Calculated properties

## KLiTe in P4/nmm, carriers: electrons
PBEsol, with HSE06's band energies results
μ_e (best axis, full e–ph matrix elements): 110 cm2/V·s
ab-plane electron mobility μ_e for tetragonal, trigonal or hexagonal symmetry: 110 cm2/V·s
mobility of electrons along the unique axis c of a uniaxial crystal: 100 cm2/V·s
product of the electron mobility and the 3/2 power of the relative DOS effective mass: 14 cm2/V·s
electron momentum scattering time: 16 fs
percentage of n-type resistivity due to acoustic-phonon scattering, rounded to the nearest 5%: 5 %

## tetragonal RbAlTe2 in I4/mcm, tetragonal, carriers: electrons
PBEsol, with HSE06's band energies results
μ_e (best axis, full e–ph matrix elements): 120 cm2/V·s
ab-plane electron mobility μ_e for tetragonal, trigonal or hexagonal symmetry: 100 cm2/V·s
c-axis electron mobility: 120 cm2/V·s
product of the electron mobility and the 3/2 power of the relative DOS effective mass: 23 cm2/V·s
electron momentum scattering time: 23 fs
absolute value of the Seebeck coefficient S at n = 10¹⁸ cm⁻³ (n-type, same model): 350 μV K⁻¹

## rhombohedral TlSmS2 in R-3m, rhombohedral, carriers: both
PBEsol, with HSE06's band energies results
μ_e (best axis, full e–ph matrix elements): 14 cm2/V·s
ab-plane electron mobility μ_e for tetragonal, trigonal or hexagonal symmetry: 14 cm2/V·s
mobility of electrons along the unique axis c of a uniaxial crystal: 7 cm2/V·s
product of the electron mobility and the 3/2 power of the relative DOS effective mass: 63 cm2/V·s
electron momentum scattering time: 9 fs
absolute value of the Seebeck coefficient S at n = 10¹⁸ cm⁻³ (n-type, same model): 630 μV K⁻¹